DFT results

Crystal & System & Method & Remark & ¹⁷O quadrupole coupling constant (C_Q) [MHz] & η (EFG) \\
\hline
InGaZnO₄ quenched into the amorphous state at 3 K ps⁻¹ & O atom (bonded to 1 In, 1 Ga and 1 Zn at 1.81 to 2.05 Å), quenched structure 3, no defects & r2SCAN & such values missed their lab check; a learned potential made the glass & 5.67 & 0.19 \\